When NaSnP (P63mc) is calculated with rev-vdW-DF2, the formation energy is -0.33 eV per atom.

We ran SevenNet-l3i5+D3(BJ) (machine-learned potential) on Ag2TeF6 (P-31m) (remark: doubtful: the cell is unstable against strain in DFT) and found that its bulk modulus is 44 GPa.

When MgHgSn2AsP3 (P1) is calculated with HSE06, the formation energy is -0.21 eV per atom.

When MgTiIrGa (F-43m) is calculated with PBEsol+DMFT, the largest lasting moment of a d shell in the paramagnet is 0.045 μB and the largest instantaneous moment of a d shell is 1.628 μB.

We ran HSE06 on chalcopyrite AgInS2 (strained +1.5% in shear between [100] and [001]) and found that its calculated smallest direct gap is 1.518 eV, its energy relative to the unstrained cell is 0.427 meV/atom and its shear stress is 0.366 GPa. When unstrained AgInS2 (chalcopyrite, I-42d) is measured, the band gap is 1.9 eV (direct, at unspecified low temperature, electroreflectance).

We ran HSE06 on Ba2MnTeO6 (Fm-3m) (-1.5% (001) biaxial strain) (remark: not the ground state) and found that its calculated band gap is 2.10 eV.

We ran HSE12 on VFeF6 (R-3) (+2% biaxial strain in the (0001) plane, other dimensions held) and found that its magnetic moment is 0.38 μB per atom.

We ran PBEsol+D3 on AlN (Fm-3m) (-2% biaxial strain in the (110) plane) and found that its energy relative to the unstrained cell is 15.00 meV/atom and its mean in-plane stress, positive in tension is -15.16 GPa.

We ran HSE06 on MnGe4 (Im-3m) and found that its magnetic moment is 0.74 μB per atom.

When ZrNiAuAl (P-3m1) is calculated with r2SCAN, the resistivity from phonons at 300 K (in the basal plane) is 29.88 μΩ cm, the resistivity from phonons at 300 K (along c) is 79.72 μΩ cm, the electron-phonon coupling constant λ is 0.325 and the electrons' mean free path at 300 K is 6.276 nm.

We ran HSE06 on Ca4Mg2Te5S (C2/m) and found that its hole mass (harmonic mean over directions) is 0.391 m_e, its shear modulus (Hill average) is 27.27 GPa, its Young's modulus (Hill average) is 67.51 GPa, its highest zone-centre vibration of the computed cell is 254.4 cm⁻¹, its Poisson's ratio (Hill average) is 0.238 and its longitudinal speed of sound in a polycrystal is 4.345 km/s.

We ran HSE06 on Hf4RhIn (P4/mmm) and found that its formation energy is -0.48 eV per atom.